Computed values

When Mn3WN4 (Pmn21, #31) (compare: mixture) is calculated with RPBE, the volume V from the Hammer–Hansen–Nørskov functional (RPBE) is 12.80 Å³/atom, the E_form (GGA-RPBE) is -0.215 eV atom⁻¹ and the maximum atomic moment m_max at the RPBE level is 3.51 μ_B.